DFT results

| compound | space group | system | functional | remark | ¹⁷O HFC principal value Aii (lowest in magnitude) [MHz] | intermediate-magnitude principal value of the ¹⁷O hyperfine tensor [MHz] | principal component of A(¹⁷O) with the largest absolute value [MHz] | core-polarization contribution to the ¹⁷O isotropic hyperfine coupling constant [MHz] |
|---|---|---|---|---|---|---|---|---|
| HfO2 | Pca21 | pair made of an Y substitutional on Hf and a Zr substitutional on Hf, charge 0, spin 1/2, about C1 symmetry, nucleus: O with 3 Hf at 2.13 to 2.25 Å and 1 O at 2.35 Å, with the most spin | HSE06 hybrid DFT | the electron may be partly the host's own | 38.2 | 39.5 | -239 | 79.4 |
| alpha-Al2O3 | R-3c | Ca on Al's site next to N on O's site, charge -1, spin 1/2, about C1 symmetry, nucleus: O with 3 Al at 1.81 to 1.93 Å and 1 Ca at 2.29 Å, 2.72 Å from the atom with the most spin | HSE06 hybrid DFT | - | -1.85 | -1.94 | -8.29 | 1.39 |